First-principles data

- Sc2Rh5AlB2 [P4/mbm], holes: r2SCAN + spin-orbit coupling (remark: The undoped crystal's own electrons and holes change the coefficient by 10 μV/K or more up to 10²¹ per cm³ at 300 K, up to 10²¹ at 600 K and up to 10²¹ at 900 K, and the second set's often at heavier doping and lower temperature too. Those values hang on the overlap, and on giving electrons and holes the same relaxation time. r2SCAN can close a real gap) highest power factor normalised by the relaxation time at 600 K 19 ×10¹⁰ W/(m K² s), highest power factor normalised by the relaxation time at 900 K 19 ×10¹⁰ W/(m K² s)
- cubic V3Sb(100) on a cubic PbS(100) substrate: r2SCAN+rVV10 with HSE06 band edges (remark: this method failed a lab check: a barrier's change between two metals on one substrate) electron Schottky barrier -0.02 eV
- Ga2O3 [Pbcn], Al substitutional on Ga (Al_Ga), Δμ at the growth limit of lowest defect ΔHf: r2SCAN with HSE06 band edges formation energy for EF in the middle of the band gap 0.41 eV
- lepidocrocite (FeO2H) [Cmcm]: r2SCAN + spin-orbit coupling magnetic anisotropy constant K 0.62 MJ/m³, magnetocrystalline anisotropy energy 0.14 meV per magnetic atom; vs experiment: FeO2H (α (goethite), Pnma): magnetic anisotropy constant = 0.06 MJ/m³
- beta-Rb2C2O4, positive charge carriers (holes): HSE06 + spin-orbit coupling (remark: The holes are so heavy that they may hop rather than move in bands, which the calculation assumes) Seebeck coefficient (1e+18 cm⁻³ doping, 300 K) 760 μV K⁻¹, Seebeck coefficient (1e+19 cm⁻³ doping, 300 K) 562 μV K⁻¹, Seebeck coefficient (1e+20 cm⁻³ doping, 300 K) 364 μV K⁻¹, Seebeck coefficient (1e+21 cm⁻³ doping, 300 K) 172 μV K⁻¹
- Ni2PtZn4 [I4/mmm]: DFT (r2SCAN) electric field gradient Vzz at Pt 7.46 ×10²¹ V/m², ηQ(Pt) 0.00
- Ca3Au2Sn2 [C2/m]: DFT (r2SCAN) electric field gradient Vzz at Au 43.8 ×10²¹ V/m², ηQ(Au) 0.43, magnitude of the Au quadrupole coupling constant 579 MHz, highest zero-field quadrupole resonance frequency of the Au nuclei 298 MHz
- KBaMnH6 [F-43m]: DFT (r2SCAN) E above hull 0.0 meV atom⁻¹
- La3Ir2Ga3 [Cmcm], Ir-193 Moessbauer spectrometry: DFT (r2SCAN) Mössbauer quadrupole splitting of iridium 3.16 mm/s, electric field gradient Vzz at Ir 18.1 ×10²¹ V/m², ηQ(Ir) 0.93
- BaGaIrO6 [P312]: DFT (r2SCAN) electric field gradient Vzz at Ir -25.2 ×10²¹ V/m², ηQ(Ir) 0.18, magnitude of the Ir quadrupole coupling constant 497 MHz, highest zero-field quadrupole resonance frequency of the Ir nuclei 250 MHz
- Hf2IrGa [P2_1/m]: DFT (r2SCAN) electric field gradient Vzz at Ir 23.0 ×10²¹ V/m², ηQ(Ir) 0.23, magnitude of the Ir quadrupole coupling constant 453 MHz, highest zero-field quadrupole resonance frequency of the Ir nuclei 229 MHz
- FeNi12Pt3 [P4/mmm]: r2SCAN + spin-orbit coupling iron orbital moment m_orb for S ∥ c 0.047 μB, orbital moment μL of Fe for spins parallel to the a axis 0.048 μB
- LiEu4(CN2)3I3 [P6_3/mmc]: r2SCAN + spin-orbit coupling iodine orbital moment m_orb for S ∥ c 0.002 μB, orbital moment μL of I for spins parallel to the a axis 0.002 μB
- Sc3Mg3PtAu2 [P-62m]: DFT (r2SCAN) magnitude of the Au quadrupole coupling constant 38.4 MHz, highest zero-field quadrupole resonance frequency of the Au nuclei 19.2 MHz
- CaRh2Cu4 [I4/mmm]: r2SCAN + spin-orbit coupling rhodium orbital moment m_orb for S ∥ c 0.035 μB, orbital moment μL of Rh for spins parallel to the a axis 0.065 μB
- Na3MnH6 [Fm-3m]: DFT (r2SCAN) E above hull 14 meV atom⁻¹, cohesive energy per atom 2.24 eV per atom, density 2.03 g/cm^3
- double perovskite Ca3OsO6: r2SCAN shifted to the HSE06 gap refractive index n (λ = 589 nm) 1.60
- Ba2Au6Ga [P-3m1], Au-197 Moessbauer spectrometry: DFT (r2SCAN) Mössbauer quadrupole splitting of gold 1.43 mm/s, electric field gradient Vzz at Au 11.9 ×10²¹ V/m², ηQ(Au) 0.91
- glassy SbTe (atomic ratio Sb:Te = 17:83): r2SCAN with HSE06's shift computed optical band gap Eg from the Tauc plot 0.707 eV, n(1550 nm) 4.771
- Ba3Sr2Sb3 [P6_3/mcm]: r2SCAN+rVV10 atomic volume 40 Å³ per atom
- SrTiO3 [P21/m], electrons: HSE06 + spin-orbit coupling (remark: The electrons are so heavy that they may hop rather than move in bands, which the calculation assumes) Seebeck coefficient (1e+18 cm⁻³ doping, 300 K) -711 μV K⁻¹, Seebeck coefficient (1e+19 cm⁻³ doping, 300 K) -513 μV K⁻¹, Seebeck coefficient (1e+20 cm⁻³ doping, 300 K) -318 μV K⁻¹, Seebeck coefficient (1e+21 cm⁻³ doping, 300 K) -150 μV K⁻¹
- Pb15TiO17 [Pmm2]: r2SCAN+rVV10 single-axis rms displacement u_rms (Pb, 298 K) 0.105 Å, single-axis rms displacement u_rms (Ti, 298 K) 0.086 Å, single-axis rms displacement u_rms (O, 298 K) 0.113 Å
- Ni5Pt4Cu4 [I4/m]: DFT (r2SCAN) electric field gradient Vzz at Pt 5.13 ×10²¹ V/m², ηQ(Pt) 0.07
- CrRe2O8 [C2/m]: r2SCAN+U+rVV10 shifted to the HSE06 gap refractive index n (λ = 589 nm) 1.69